Within HSEsol, W₂CrSe₄Te₂ (P3m1, No. 156) (uniaxially strained by -3.6% along [0001], zero transverse strain) (remark: not the ground state; doubtful) is found to have a theoretical bandgap of 1.15 eV.

In₅GaAl₂O₁₂ (P1, No. 1) (biaxial ε∥ = +3%, (100) plane) was studied in DD-r2SCANH, where its theoretical bandgap equals 4.21 eV.